DFT results

- C₁₀H₁₄CrN₂NaO₈ (space group C2/c, #15): r²SCAN+rVV10 bulk over shear modulus 1.83, longitudinal sound speed 4.38 km/s, transverse sound speed 2.46 km/s, mean sound speed 2.74 km/s, Debye temperature 398 K, minimum lattice thermal conductivity 1.2 W/(m K)
- Ca₃Sn (space group P6₃/m, #176): r2SCAN (remark: metallic, and in good metals electrons carry most of the heat) bulk over shear modulus 1.39, longitudinal sound speed 4.06 km/s, transverse sound speed 2.46 km/s, mean sound speed 2.72 km/s, Debye temperature 256 K, minimum lattice thermal conductivity 0.50 W/(m K)
- Sr₂Rh₃IrGe₄ (space group P-4m2, #115): r2SCAN (remark: metallic, and in good metals electrons carry most of the heat) bulk over shear modulus 1.48, longitudinal sound speed 4.60 km/s, transverse sound speed 2.74 km/s, mean sound speed 3.03 km/s, Debye temperature 338 K, minimum lattice thermal conductivity 0.79 W/(m K)
- Zr₄PTe₄ (space group C2/m, #12): r²SCAN+rVV10 (remark: metallic, and in good metals electrons carry most of the heat) bulk over shear modulus 1.42, longitudinal sound speed 4.24 km/s, transverse sound speed 2.56 km/s, mean sound speed 2.83 km/s, Debye temperature 286 K, minimum lattice thermal conductivity 0.60 W/(m K)
- La2O2(CN2) (space group P-3m1): r2SCAN bulk over shear modulus 5.40, longitudinal sound speed 5.12 km/s, transverse sound speed 1.97 km/s, mean sound speed 2.24 km/s, Debye temperature 261 K, minimum lattice thermal conductivity 0.77 W/(m K)
- Ru₄Ga₃Ge (space group Pmmm, #47): r2SCAN (remark: metallic, and in good metals electrons carry most of the heat) bulk over shear modulus 2.34, longitudinal sound speed 5.80 km/s, transverse sound speed 3.02 km/s, mean sound speed 3.38 km/s, Debye temperature 423 K, minimum lattice thermal conductivity 1.2 W/(m K)
- SrAu2Se2 (space group I41/amd): r²SCAN+rVV10 bulk over shear modulus 4.19, longitudinal sound speed 2.54 km/s, transverse sound speed 1.08 km/s, mean sound speed 1.22 km/s, Debye temperature 122 K, minimum lattice thermal conductivity 0.30 W/(m K)
- BaNi2Sn (space group R-3m): r2SCAN (remark: metallic, and in good metals electrons carry most of the heat) bulk over shear modulus 2.44, longitudinal sound speed 3.90 km/s, transverse sound speed 2.01 km/s, mean sound speed 2.25 km/s, Debye temperature 234 K, minimum lattice thermal conductivity 0.54 W/(m K)
- LaPtCuAl₅ (space group Imm2, #44): r2SCAN (remark: metallic, and in good metals electrons carry most of the heat) bulk over shear modulus 1.69, longitudinal sound speed 5.52 km/s, transverse sound speed 3.18 km/s, mean sound speed 3.53 km/s, Debye temperature 400 K, minimum lattice thermal conductivity 0.96 W/(m K)
- KTlRuF₆ (space group I-4m2, #119): r2SCAN bulk over shear modulus 2.86, longitudinal sound speed 2.53 km/s, transverse sound speed 1.24 km/s, mean sound speed 1.39 km/s, Debye temperature 162 K, minimum lattice thermal conductivity 0.43 W/(m K)
- Y₅Ag₄Al (space group P4/mmm, #123): r2SCAN (remark: metallic, and in good metals electrons carry most of the heat) bulk over shear modulus 2.21, longitudinal sound speed 4.25 km/s, transverse sound speed 2.26 km/s, mean sound speed 2.52 km/s, Debye temperature 261 K, minimum lattice thermal conductivity 0.59 W/(m K)
- CoNi₂ (space group Pnma, #62): r2SCAN (remark: metallic, and in good metals electrons carry most of the heat) bulk over shear modulus 2.09, longitudinal sound speed 6.28 km/s, transverse sound speed 3.40 km/s, mean sound speed 3.79 km/s, Debye temperature 514 K, minimum lattice thermal conductivity 1.5 W/(m K)